Simulation summary

We ran r2SCAN on LiNiMnO4 (space group Imma) and found that its average volume per atom is 9.5 Å3/atom.
We ran r2SCAN+rVV10 on Ba10Ge7O3 (space group P-6m2) and found that its formation energy is -1.32 eV/atom.
When hexagonal GaTe (space group P63/mmc) is calculated with AMSET without the carriers' screening of phonons (r2SCAN's bands fitted to HSE06's, with spin-orbit coupling), the electron mobility at 600 K (AMSET) is 154 cm²/Vs, the maximum n-type power factor at 600 K (AMSET) is 28.5 μW/(cm K²), the S (AMSET, ne = 10¹⁹ cm⁻³, T = 600 K) is -320 μV/K, the zT_max (n-type, 600 K, assumed κ_lat) is 1.00, the AMSET electron mobility along the second-best axis at 600 K is 156 cm²/Vs and the 1/τ_POP (electrons, pure crystal, 600 K) is 38.9 per ps.
We ran r2SCAN on the (010) surface plane of Ag2GeTeS2 (space group Imm2) and found that its surface energy per unit area is 0.27 J m⁻².